## beta-silicon nitride in No. 176, N self-interstitial, charge -2, spin 1/2, about C1 symmetry, nucleus: N with 3 Si at 1.70 to 1.83 Å, 2.3 Å from the atom with the most spin
r2SCAN on HSE06 geometries results
remark: this charge is never the stable one
e²Qq/h (¹⁴N): -1.98 MHz
spin density integrated over the atom's Voronoi cell: 0.094 electrons